First-principles data

When amidine formation on Ru(10-15) via Me-amd(ad) + H2O(ad) → HMe-amd(ad) + OH(ad) (HMe-amd: N,N'-dimethylacetamidine, Me-amd: N,N'-dimethylacetamidinate) is calculated with harmonic transition-state theory on RPBE//rev-vdW-DF2 (remark: no saddle, as the path falls straight to the products), the lg(kf/s⁻¹) at 200 °C, site-normalised, unit coverages is 6.8, the lg(kf/s⁻¹) at 300 °C, site-normalised, unit coverages is 7.5, the lg(kf/s⁻¹) at 400 °C, site-normalised, unit coverages is 8.1 and the log10 of the reverse rate constant in s⁻¹ at 300 °C, per site at unit coverages is 8.8. When (CH3)3CNH2* dissociation to CH3C(CH2)(CH3)NH2* + H* at the (110) surface of molybdenum is calculated with harmonic transition-state theory on RPBE//rev-vdW-DF2, the log10 k_fwd (s⁻¹) at 200 °C is 4.5, the log10 k_fwd (s⁻¹) at 300 °C is 5.8, the log10 k_fwd (s⁻¹) at 400 °C is 6.8, the log10 of the reverse rate constant in s⁻¹ at 300 °C, per site at unit coverages is 3.5 and the base-10 logarithm of the reactive sticking coefficient at 300 °C is -8.4.